SrCu2As2 (P4/nmm), (100) surface, 10.6 Å film by PBEsol => surface energy σ 0.8 J/m2
tetragonal TiWO4(110) slab (I41md, No. 109), 4.7 Å film by HSE12 (remark: doubtful: it includes the strain energy of another functional's geometry) => surface energy σ 1.0 J/m2
orthorhombic Zn2MgS3(100) slab (Cmc21, No. 36), 17.4 Å film by r2SCAN => surface energy σ 0.5 J/m2
Rb2ZrBr6 (Fm-3m), (111) surface, 12.3 Å film by SevenNet-0 (machine-learned potential) => surface energy σ 0.0 J/m2
Ti5VGa6 (Immm), (001) surface, 5.8 Å film by BEEF-vdW (remark: doubtful: it includes the strain energy of another functional's geometry) => surface energy σ 1.4 J/m2
MgZrIrAl (F-43m), (110) surface, 4.5 Å film by vdW-DF-cx (remark: doubtful: it includes the strain energy of another functional's geometry) => surface energy σ 1.8 J/m2
rhombohedral Pd2Te3(11-20) slab (R-3m, No. 166), 8.1 Å film by optPBE-vdW (remark: doubtful: it includes the strain energy of another functional's geometry) => surface energy σ 0.7 J/m2
Y5Te (P4/mmm), (110) surface, 8.0 Å film by PBEsol => surface energy σ 0.9 J/m2
Sr2InAs2 (Cmc21), (100) surface, 4.3 Å film by r2SCAN (remark: doubtful: it includes the strain energy of another functional's geometry) => surface energy σ 0.5 J/m2
orthorhombic InLiK2As2(010) slab (Cmce, No. 64), 7.8 Å film by HSE06 => surface energy σ 0.1 J/m2
monoclinic Ni5As(110) slab (C2/m, No. 12), 12.2 Å film by PBEsol => surface energy σ 1.8 J/m2
tetragonal AlNaSe2(110) slab (I-42d, No. 122), 9.4 Å film by HSE06 => surface energy σ 0.4 J/m2
hexagonal SnZnYb(10-10) slab (P63mc, No. 186), 8.0 Å film by r2SCAN (remark: doubtful) => surface energy σ 1.3 J/m2
hexagonal CuNi3Co3(10-10) slab (P63/m, No. 176), 11.3 Å film by HSE06 (remark: doubtful: it includes the strain energy of another functional's geometry) => surface energy σ 1.7 J/m2
hexagonal Zn3Mo(0001) slab (P63/mmc, No. 194), 6.6 Å film by r2SCAN => surface energy σ 1.8 J/m2
Ca3Mg4 (P63/m), (10-10) surface, 8.1 Å film by PBEsol => surface energy σ 0.6 J/m2